First-principles data

## Mo1 Si2 (space group #139), Cd solute, rich limits set by the pure elements or spontaneous vacancies, ignoring other compounds
r2SCAN results
remark: not checked against measurements; may not be converged with the cell's size; a lower, disordered structure isn't counted; this route is in doubt
equilibrium Ea for interstitial diffusion from the ground-state site, Mo-rich: 6.49 eV
equilibrium Ea for interstitial diffusion from the ground-state site, Si-rich: 5.79 eV

## TaC (space group Fm-3m), dissolved Be, rich limits set by the pure elements or spontaneous vacancies, ignoring other compounds
PBEsol on r²SCAN geometries results
remark: not checked against measurements
equilibrium Ea for interstitial diffusion from the ground-state site, Ta-rich: 4.45 eV
equilibrium Ea for interstitial diffusion from the ground-state site, C-rich: 4.17 eV

## C1 W1 (space group #187), Au solute, rich limits set by the pure elements or spontaneous vacancies, ignoring other compounds
RPBE on r²SCAN geometries results
remark: not checked against measurements
equilibrium Ea for interstitial diffusion from the ground-state site, W-rich: 10.17 eV
equilibrium Ea for interstitial diffusion from the ground-state site, C-rich: 10.58 eV

## TaN (space group P-62m), dissolved Li, rich limits set by the pure elements or spontaneous vacancies, ignoring other compounds
RPBE on r²SCAN geometries results
remark: not checked against measurements; may not be converged with the cell's size; this route is in doubt
equilibrium Ea for interstitial diffusion from the ground-state site, Ta-rich: 5.35 eV
equilibrium Ea for interstitial diffusion from the ground-state site, N-rich: 7.32 eV

## Ni3 Si1 (space group #221), Cd solute, rich limits set by the pure elements or spontaneous vacancies, ignoring other compounds
PBEsol on r²SCAN geometries results
remark: not checked against measurements
equilibrium Ea for interstitial diffusion from the ground-state site, Ni-rich: 6.36 eV
equilibrium Ea for interstitial diffusion from the ground-state site, Si-rich: 5.85 eV

## Nb (space group #229), Li solute
optB86b-vdW on r²SCAN geometries results
remark: the same calculation in r2SCAN missed its lab check; this route is in doubt
Q_int (equilibrium, from the most stable site): 2.17 eV

## Ir1 Si1 (space group #62), Ta solute, rich limits set by the pure elements or spontaneous vacancies, ignoring other compounds
r2SCAN results
remark: not checked against measurements
equilibrium Ea for interstitial diffusion from the ground-state site, Ir-rich: 3.95 eV
equilibrium Ea for interstitial diffusion from the ground-state site, Si-rich: 4.31 eV

## Si2 Ti1 (space group #70), Re solute, rich limits set by the pure elements or spontaneous vacancies, ignoring other compounds
RPBE on r²SCAN geometries results
remark: not checked against measurements
equilibrium Ea for interstitial diffusion from the ground-state site, Ti-rich: 3.22 eV
equilibrium Ea for interstitial diffusion from the ground-state site, Si-rich: 4.76 eV

## N1 Zr1 (space group #225), Ir solute, rich limits set by the pure elements or spontaneous vacancies, ignoring other compounds
r2SCAN results
remark: not checked against measurements
equilibrium Ea for interstitial diffusion from the ground-state site, Zr-rich: 6.86 eV
equilibrium Ea for interstitial diffusion from the ground-state site, N-rich: 6.81 eV

## Hf1 N1 (space group #225), Nb solute, rich limits set by the pure elements or spontaneous vacancies, ignoring other compounds
optB86b-vdW on r²SCAN geometries results
remark: not checked against measurements
equilibrium Ea for interstitial diffusion from the ground-state site, Hf-rich: 11.59 eV
equilibrium Ea for interstitial diffusion from the ground-state site, N-rich: 13.25 eV

## IrO2 (space group P42/mnm), dissolved Mn, rich limits set by the pure elements or spontaneous vacancies, ignoring other compounds
r2SCAN results
remark: not checked against measurements
equilibrium Ea for interstitial diffusion from the ground-state site, Ir-rich: 3.97 eV
equilibrium Ea for interstitial diffusion from the ground-state site, O-rich: 6.83 eV

## Ti (space group #194), Ni solute
RPBE on r²SCAN geometries results
remark: the same calculation in r2SCAN missed its lab check
Q_int (equilibrium, from the most stable site): 1.40 eV

## V2N (space group P-31m), dissolved Pd, rich limits set by the pure elements or spontaneous vacancies, ignoring other compounds
optB86b-vdW on r²SCAN geometries results
remark: not checked against measurements
equilibrium Ea for interstitial diffusion from the ground-state site, V-rich: 3.76 eV
equilibrium Ea for interstitial diffusion from the ground-state site, N-rich: 5.41 eV

## MoP (space group P-6m2), dissolved Ni, rich limits set by the pure elements or spontaneous vacancies, ignoring other compounds
PBEsol on r²SCAN geometries results
remark: not checked against measurements
equilibrium Ea for interstitial diffusion from the ground-state site, Mo-rich: 2.99 eV
equilibrium Ea for interstitial diffusion from the ground-state site, P-rich: 4.03 eV

## Nb4N3 (space group I4/mmm), dissolved Pt, rich limits set by the pure elements or spontaneous vacancies, ignoring other compounds
r2SCAN results
remark: not checked against measurements
equilibrium Ea for interstitial diffusion from the ground-state site, Nb-rich: 4.47 eV
equilibrium Ea for interstitial diffusion from the ground-state site, N-rich: 6.10 eV

## C1 Ta2 (space group #164), Cr solute, rich limits set by the pure elements or spontaneous vacancies, ignoring other compounds
r2SCAN results
remark: not checked against measurements
equilibrium Ea for interstitial diffusion from the ground-state site, Ta-rich: 6.70 eV
equilibrium Ea for interstitial diffusion from the ground-state site, C-rich: 7.80 eV

## TaSi2 (space group P6222), dissolved Os, rich limits set by the pure elements or spontaneous vacancies, ignoring other compounds
r2SCAN results
remark: not checked against measurements
equilibrium Ea for interstitial diffusion from the ground-state site, Ta-rich: 4.28 eV
equilibrium Ea for interstitial diffusion from the ground-state site, Si-rich: 5.65 eV